r2SCAN molecular dynamics run on fluorinated monoclinic HfO2(-111) surface with 18.3 F atoms per nm², one impact of a neutral 25 eV Xe atom, incident along the normal, on a line that passes 1.14 Å from F 1.0 Å above the top and 1.30 Å from Hf 0.5 Å below the top, slab at 0 K, depths below the host's highest atom, negative above it (remark: one trajectory, not a mean) finished: nearest-neighbor distance of the projectile at t = 66.1 fs = 2.18 Å, nearest-neighbor distance of the projectile at t = 90.1 fs = 2.55 Å, nearest-neighbor distance of the projectile at t = 165.1 fs = 2.82 Å, nearest-neighbor distance of the projectile at t = 222.1 fs = 2.80 Å, nearest-neighbor distance of the projectile at t = 249.1 fs = 3.13 Å, nearest-neighbor distance of the projectile at t = 303.1 fs = 3.87 Å
r2SCAN molecular dynamics run on clean (0001)-oriented ruthenium surface, one impact of a neutral 25 eV H atom, incident along the normal, on a line that passes 0.77 Å from Ru at the top and 1.30 Å from Ru 2.0 Å below the top, slab at 0 K, depths below the host's highest atom, negative above it (remark: one trajectory, not a mean; leaves out the loss to the electrons, which may be larger) finished: nearest-neighbor distance of the projectile at t = 5.7 fs = 1.41 Å, nearest-neighbor distance of the projectile at t = 6.6 fs = 1.29 Å, nearest-neighbor distance of the projectile at t = 7.7 fs = 0.83 Å, nearest-neighbor distance of the projectile at t = 7.8 fs = 0.85 Å, nearest-neighbor distance of the projectile at t = 9.8 fs = 1.17 Å, nearest-neighbor distance of the projectile at t = 11.7 fs = 1.60 Å
r2SCAN molecular dynamics run on α-cristobalite SiO2(101) with 4.9 single silanols per nm², after adding 2.5 HF per nm², one impact of a neutral 25 eV Ar atom, incident along the normal, aimed at a point 0.1 Å from the highest Si atom, on a line that passes 0.65 Å from F 0.4 Å above the top and 0.10 Å from Si 1.1 Å below the top, slab at 0 K, depths below the host's highest atom, negative above it (remark: one trajectory, not a mean) finished: nearest-neighbor distance of the projectile at t = 1.2 fs = 3.24 Å, nearest-neighbor distance of the projectile at t = 7.1 fs = 2.61 Å, nearest-neighbor distance of the projectile at t = 13 fs = 2.01 Å, nearest-neighbor distance of the projectile at t = 20.4 fs = 1.61 Å, nearest-neighbor distance of the projectile at t = 30.8 fs = 2.33 Å, nearest-neighbor distance of the projectile at t = 43.4 fs = 2.00 Å